{"compound": "product complex for the gas-phase ligand-exchange reaction TiHCl₃ + AlH₃ → TiH₂Cl₂ + AlH₂Cl", "system": "singlet spin state", "method": "ωB97X-D3(BJ)", "titanium–chlorine distance for the bond that the reaction cleaves [Å]": 3.98, "Ti-Cl Mayer bond order (bond broken by the reaction)": 0.03, "aluminum–hydrogen distance for the bond that the reaction cleaves [Å]": 1.74, "Al-H Mayer bond order (bond broken by the reaction)": 0.43, "d(Ti–H) for the bond formed by the reaction [Å]": 1.79, "Mayer bond order for the titanium–hydrogen bond established in the course of the reaction": 0.50}